{"compound": "barium monoferrite (Fe2BaS4)", "system": "-2% uniaxial strain along [100]", "method": "PBE", "largest local magnetic moment (spin contribution) [μB]": 2.589, "strain energy [meV per atom]": 0.871, "applied uniaxial stress (σ > 0 for tension) [GPa]": -0.576}
{"compound": "WTa5N3", "space_group": "No. 8", "system": "-2% biaxial strain in the (100) plane", "method": "SCAN", "calculated bandgap energy [eV]": 0.00}
{"compound": "MnRbTe2", "space_group": "No. 119", "system": "+3% biaxial strain in the (001) plane, other dimensions held", "method": "PBE", "DOS within ~0.2 eV of EF [states/eV per atom]": 0.467, "average Fermi velocity [10⁵ m/s]": 3.551, "near-EF spin polarization [%]": 100, "largest local magnetic moment (spin contribution) [μB]": 3.714}
{"compound": "β-quartz GeO2", "method": "TPSS", "CBM effective mass [m0]": 0.38}
{"compound": "AgKCsSbCl6", "space_group": "No. 129", "method": "PBEsol", "calculated bandgap energy [eV]": 1.13}
{"compound": "ScInO3", "space_group": "No. 161", "method": "CHGNet 0.3.0 (machine-learned potential)", "atomic volume [Å³/atom]": 12.6}
{"compound": "Li6BSi2", "space_group": "P-62m", "system": "on the lattice of Ti6BSi2", "method": "rSCAN", "DOS within ~0.2 eV of EF [states/eV per atom]": 0.440}
{"compound": "ordered In0.5Al0.5P0.5Sb0.5", "space_group": "No. 25", "system": "-2% uniaxial strain along [001]", "method": "PBEsol", "atomic volume [Å³/atom]": 26.8}